When hexagonal InZnSr (P6$_{3}$/mmc, No. 194) is calculated with r²SCAN, the mean Bader basin volume (Sr) is 20.7 Å³, the mean Bader basin volume (Zn) is 26.5 Å³ and the mean Bader basin volume (In) is 35.5 Å³.

When K2AuCl4 (P4/mmm) is calculated with r²SCAN+rVV10, the hole mass (in the ab plane) is 3.1 m_e.

When monoclinic BiGaIn$_{3}$ (P2$_{1}$/m, No. 11) is calculated with r²SCAN+rVV10, the reflectance (450 nm) is 79 %, the reflectance (550 nm) is 78 %, the reflectance (633 nm) is 77 % and the reflectance (650 nm) is 77 %.

We ran r²SCAN on tetragonal AlPtCu$_{2}$ (I$\bar{4}$m2, No. 119) and found that its electrons per atom (filled shells, Cu 3d) is 9.7, its band centre from the Fermi level (filled shells, Cu 3d) is -3.29 eV, its electrons per atom (filled shells, Pt 5d) is 9.1, its band centre from the Fermi level (filled shells, Pt 5d) is -4.03 eV, its electrons per atom (filled shells, Al 3p) is 2.5 and its band centre from the Fermi level (filled shells, Al 3p) is -4.49 eV.

When cubic PtMg$_{2}$Sc (F$\bar{4}$3m, No. 216) is calculated with r²SCAN, the absorption of a small sphere in water (400 to 700 nm) is 17 μm²/μm³ and the absorption of a small sphere in water (700 to 1350 nm) is 7.0 μm²/μm³.

When trigonal Ga$_{2}$Cr$_{3}$TiC$_{2}$ (P3m1, No. 156) is calculated with r²SCAN, the field gradient Vzz (Ti) is 2.15 ×10²¹ V/m², the field gradient's asymmetry (Ti) is 0.00, the quadrupole coupling size (Ti) is 12.9 MHz and the highest NQR line (Ti) is 2.76 MHz.

When monoclinic PuRbBrCl$_{3}$ (C2/m, No. 12) is calculated with r²SCAN+U, the mean Bader charge (Rb) is 0.89 e, the mean Bader charge (Pu) is 2.04 e, the mean Bader charge (Br) is -0.70 e and the mean Bader charge (Cl) is -0.74 e.

We ran r²SCAN+rVV10 on the 121Sb Mössbauer spectrum of hexagonal InV$_{3}$Sb$_{5}$ (P6/mmm, No. 191) and found that its mean isomer shift against InSb is -1.40 mm/s.

We ran r²SCAN on Mn5Co6Ge (Immm) and found that its nearest neighbours (Co–Ge) is 2.46 Å and its nearest neighbours (Mn–Co) is 2.46 Å.

When rhombohedral ZnLi$_{3}$Na$_{3}$F$_{8}$ (R$\bar{3}$m, No. 166) is calculated with r²SCAN, the mean Bader basin volume (Na) is 7.6 Å³, the mean Bader basin volume (Li) is 3.1 Å³, the mean Bader basin volume (Zn) is 8.2 Å³ and the mean Bader basin volume (F) is 15.2 Å³.

We ran r²SCAN+rVV10 on monoclinic Ga$_{2}$CaBa$_{2}$P$_{4}$ (C2/m, No. 12) and found that its electron density of states mass is 0.54 m_e, its effective density of conduction states at 300 K is 1e+19 per cm³, its distance to the next conduction band is 0.82 eV, its hole mass is 0.72 m_e, its hole density of states mass is 2.5 m_e and its effective density of valence states at 300 K is 1e+20 per cm³.

We ran r²SCAN+U on monoclinic CuLu$_{2}$B$_{4}$O$_{10}$ (P2$_{1}$/c, No. 14) and found that its magnetisation is 0.078 T.

When La8PdPt5 (I-4) is calculated with r²SCAN, the states at the Fermi level per eV per atom of its element (La 5d) is 1.27, the states at the Fermi level per eV per atom of its element (La 4f) is 0.17, the states at the Fermi level per eV per atom of its element (Pd 4d) is 0.16 and the states at the Fermi level per eV per atom of its element (Pt 5d) is 0.16.

We ran r²SCAN on cubic Ti$_{4}$O$_{3}$N (Pm$\bar{3}$m, No. 221) and found that its mean interband ε2 from 800 to 2500 nm is 33.

We ran r²SCAN on monoclinic PdSrF$_{5}$ (C2/c, No. 15) and found that its field gradient Vzz (Sr) is 2.07 ×10²¹ V/m², its field gradient's asymmetry (Sr) is 0.43, its quadrupole coupling size (Sr) is 15.3 MHz and its highest NQR line (Sr) is 2.51 MHz.

When orthorhombic In$_{4}$AuBa (Cmcm, No. 63) is calculated with r²SCAN (remark: metallic, and in good metals electrons carry most of the heat), the bulk over shear modulus is 1.99, the longitudinal sound speed is 3.13 km/s, the transverse sound speed is 1.72 km/s, the mean sound speed is 1.91 km/s, the Debye temperature is 190 K and the minimum lattice thermal conductivity is 0.41 W/(m K).